Simulation summary

Within AM05, B2CLi2Y (I4/mmm, no. 139) is found to have a volume of 12.6 Å³/atom. Within PBEsol, Cr3Si (Fm-3m, no. 225) (+3% equibiaxial strain in (110), other strain components zero) (remark: doubtful) is found to have a density of states within about 0.2 eV of the Fermi level of 0.806 states/eV per atom, a mean Fermi velocity of 2.392 10⁵ m/s, a spin polarisation near the Fermi level of -25.01 %, a largest spin moment on one atom of 1.184 μB, an energy relative to the unstrained cell of 26.36 meV/atom and a mean in-plane stress, positive in tension of 12.15 GPa. Within LDA, AlIn2N4Sc (Cm, no. 8) (remark: doubtful) is found to have a hole mass (harmonic mean over directions) of 0.499 m_e. Within PBEsol, Hf2N3Ti (Immm, no. 71) (+3% biaxial strain parallel to (010)) is found to have a lattice constant a of 3.219 Å, a lattice constant b of 4.361 Å, a lattice constant c of 9.634 Å, a density of 10.97 g/cm³, a mean distance to the nearest neighbour of 2.181 Å and a longest distance from Ti to its first shell of neighbours of 2.284 Å.